Computed values

Formula  Symmetry  Case  Method  Remark  Result
monoclinic Fe₂GeS₂Se  Pc  uniaxial strain ε = -2.4% along [001]  PBEsol  -  energy relative to the unstrained cell 7.731 meV/atom; uniaxial stress, positive in tension -7.330 GPa
tetragonal FeNiPtW  P4mm  -  PBEsol  doubtful: it includes the strain energy of another functional's geometry  formation energy -0.07 eV per atom